Computed values

Formula; System; Method; Remark; Result
polar orthorhombic (Pca21) ZrO2 with Y on 6.25% of the cation sites and Nb on 6.25% of the cation sites; stress-free, one quasi-random Zr28Y2Nb2O64 cell, single domain, axis 1 the long one and 3 along the polarization as counted from fluorite; hybrid DFT (HSE06); not checked against measurements; "piezoelectric constant d33 -1.7 pm/V; piezoelectric constant d31 -5.7 pm/V; piezoelectric constant d32 -2.5 pm/V; piezoelectric constant d15 -4.6 pm/V; piezoelectric constant d24 8.2 pm/V; piezoelectric constant d33,f of a clamped film (along c) -3.91 pm/V"
scandium-doped Hf0.5Zr0.5O2 in the polar Pca2_1 phase, Sc on 18.8% of cation sites with compensating V_O on 4.69% of O sites; stress-free, one quasi-random Hf13Zr13Sc6O61 cell, single domain, axis 1 the long one and 3 along the polarization as counted from fluorite; DFT (r2SCAN); "not checked against measurements; the polar phase is strongly distorted; a more distorted form of the stress-free polar phase is lower; uncertain, as one strain is very soft; functionals disagree widely"; piezoelectric constant d33 1.8 pm/V
Er-substituted wurtzite AlN (25% cation-site substitution); stress-free, one quasi-random Al36Er12N48 cell, single domain; DFT (r2SCAN); the same calculation in r2SCAN+rVV10 missed its lab check; "piezoelectric constant d33 11.5 pm/V; piezoelectric constant d31 -4.9 pm/V; piezoelectric constant d15 -3.9 pm/V; piezoelectric constant d33,f of a clamped film (along c) 7.08 pm/V"
charge-compensated W-doped polar orthorhombic HfO2 (Pca2_1) with W on 6.25% and vacancies on 3.12% of the cation sites; stress-free, one quasi-random Hf29W2O64 cell, single domain, axis 1 the long one and 3 along the polarization as counted from fluorite; r2SCAN+rVV10; not checked against measurements; "piezoelectric constant d33 -2.6 pm/V; piezoelectric constant d31 -5.1 pm/V; piezoelectric constant d32 -1.8 pm/V; piezoelectric constant d15 -3.6 pm/V; piezoelectric constant d24 5.6 pm/V; piezoelectric constant d33,f of a clamped film (along c) -4.58 pm/V"